First-principles data

[DFT-HSE06] calcite-type InBO3 (R-3c): calculated Eg (direct) = 5.28 eV
[DFT-HSE06] O1 Se3 Te1 (P1): calculated Eg (direct) = 2.11 eV
[DFT-HSE06] Al4 In4 S5 Se3 (Cc): calculated Eg (direct) = 2.24 eV, calculated band gap including spin-orbit coupling = 2.16 eV
[DFT-HSE06] K2 Mo1 Nb2 O6 (Amm2): calculated Eg (direct) = 1.90 eV
[DFT-HSE06] La6MoO12 (R-3): calculated Eg (direct) = 3.93 eV, volumetric mass density = 6.18 g/cc, ΔE vs. competing phases = 17 meV/atom
[HSEsol] Ge2SiO6 (P42/mnm): calculated Eg (direct) = 5.04 eV, volumetric mass density = 5.79 g/cc, ΔE vs. competing phases = 43 meV/atom
[DFT-HSE06] Cu3 In3 Pt2 Sn2 Zr5 (C2): calculated Eg (direct) = 0.44 eV, calculated band gap including spin-orbit coupling = 0.24 eV
[DFT-HSE06] As1 Ca1 Mg2 P1 (P3m1): calculated Eg (direct) = 2.82 eV
[DFT-HSE06] antimony selenide (Sb2Se3) (P21/c): calculated Eg (direct) = 1.62 eV, calculated band gap including spin-orbit coupling = 1.41 eV [experiment: Sb2Se3 (orthorhombic, Pnma): smallest direct gap 1.17 eV (298 K); Sb2Se3 (phase not stated): band gap 1.2 eV (direct, approximate value)]
[DFT-HSE06] Cu1 Li1 Mg1 Se2 (P3m1): calculated Eg (direct) = 2.12 eV
[DFT-HSE06] O5 S1 Sn1 (Pnna): calculated Eg (direct) = 4.75 eV, calculated band gap including spin-orbit coupling = 4.75 eV, ΔE vs. competing phases = 23 meV/atom
[DFT-HSE06] I1 O5 V1 (Pc): calculated Eg (direct) = 3.73 eV
[r2SCAN+U] manganese tungstate (MnWO4) (Cmcm): calculated Eg (direct) = 3.77 eV
[DFT-HSE06] F2 Gd3 K1 S4 (P-3m1): calculated Eg (direct) = 3.74 eV, calculated band gap including spin-orbit coupling = 2.95 eV
[DFT-HSE06] B2 Cl12 O6 U3 (R-3): calculated Eg (direct) = 2.96 eV, calculated band gap including spin-orbit coupling = 2.70 eV
[DFT-HSE06] Mg2 O5 Sc2 (R-3m): calculated Eg (direct) = 6.13 eV
[DFT-HSE06] F48 I1 Sb15 (Cm): calculated Eg (direct) = 3.99 eV, calculated band gap including spin-orbit coupling = 3.89 eV
[DFT-HSE06] Li1 P1 Sr1 (P4/nmm): calculated Eg (direct) = 1.53 eV, volumetric mass density = 3.22 g/cc
[DFT-HSE06] Ga1 In1 Rb2 Te4 (I-42m): calculated Eg (direct) = 2.00 eV, calculated band gap including spin-orbit coupling = 1.41 eV
[DFT-r2SCAN] double perovskite strontium aluminum tantalate: calculated Eg (direct) = 4.19 eV
[DFT-r2SCAN] Fe5 Ge2 Ti3 (R-3m): calculated Eg (direct) = 0.88 eV
[HSEsol] Ti2GeO6 (Ibam): calculated Eg (direct) = 5.67 eV, calculated band gap including spin-orbit coupling = 5.67 eV, volumetric mass density = 2.52 g/cc, ΔE vs. competing phases = 124 meV/atom
[DFT-HSE06] GaAsO4 (P2/c): calculated Eg (direct) = 5.39 eV, calculated band gap including spin-orbit coupling = 5.33 eV
[DFT-HSE06] Ba1 Be2 O3 Se1 Sr2 Te1 (R3): calculated Eg (direct) = 3.55 eV, volumetric mass density = 4.32 g/cc